First-principles data

Crystal & Space group & Method & Remark & ΔH_mix relative to Cu₂SiSSe₂ (Cmc21) and Ag₂SiSSe₂ (Cmc21) [meV atom⁻¹] \\
\hline
CuAg₃Si₂S₂Se₄ & P1 & MS0 & doubtful: it includes the strain energy of another functional's geometry & 7.638 \\